Computed values

Q: What does transition-state theory on r2SCAN+rVV10 give for MoO2Cl2 adsorbed on a full inhibitor layer of aniline (bound by aniline → aniline*; 1.3 per nm²), less one molecule per cell, on bare Ir(111) (1.59 nm² cell, gas at 10 Pa) (remark: not checked against measurements; a better pose may have been missed; with estimated vibrations)?
A: The log10 of the equilibrium fractional coverage by the intact molecule, ignoring reactions (400 °C) is 0.0.